Simulation summary

compound & space group & system & theory & remark & fraction of the ballistic conductance carried by layer 6 from the top (Si) [%] & fraction of the ballistic conductance carried by layer 7 from the top (Si) [%] & fraction of the ballistic conductance carried by layer 8 from the top (Co/Si) [%] & fraction of the ballistic conductance carried by layer 9 from the top (Co) [%] & fraction of the ballistic conductance carried by layer 10 from the top (Co) [%] & fraction of the ballistic conductance carried by layer 11 from the top (Co/Si) [%] \\
\hline
CoSi & P213, #198 & freestanding 0.62-nm-thick (110)-oriented thin film, 12-layer slab, both surfaces Si-terminated, cut 0.58 Å above the underlying Co/Si layer, 3.7 H atoms/nm² ordered on the upper surface only, T = 300 K, transport along [001], atomic-sphere projection & DFT (r2SCAN) & magnetic here, unlike the bulk, perhaps spuriously; functionals differ widely on its moments & 1.1 & 0.9 & 10.9 & 11.0 & 6.6 & 18.4 \\